Task: estimate the GGA-PBEsol result for Mo_{Sr} in cubic perovskite strontium metasilicate (1 in 7).
Answer: total spin magnetic moment of the cell 4 μB and largest atomic spin magnetic moment 3.098 μB

Task: estimate the HSE result for the (001) surface of IrAsTe in P21/c (9.3 Å film).
Answer: ionization potential 5.08 eV